{"formula": "ZnCl2", "case": "isolated sheet, +2% biaxial strain in its plane", "xc": "HSE06@PBE", "CBM depth below vacuum [eV]": 3.27}
{"formula": "Ge4SSeTe2", "case": "isolated sheet, +0.8% biaxial strain in its plane", "xc": "HSE06@PBE", "CBM depth below vacuum [eV]": 3.49}
{"formula": "BiSbS3", "case": "isolated sheet, +6% biaxial strain in its plane", "xc": "GGA-PBE", "remark": "doubtful", "CBM depth below vacuum [eV]": 5.93}
{"formula": "Hf6S10TeSe", "case": "isolated sheet", "xc": "PW91", "remark": "doubtful", "CBM depth below vacuum [eV]": 5.12}